Simulation summary

HSE06 predicts that rhombohedral Mg2 Mn2 S3 Te1 (No. 160) (in the Mg2Hg2S3Te lattice) has a calculated band gap of 1.7 eV.

rev-vdW-DF2 predicts that monoclinic Bi1 In1 S3 Sb2 Te3 (No. 8) (ordered Cm structure with 100% unlike-atom pairs) has a calculated band gap of 0.2 eV.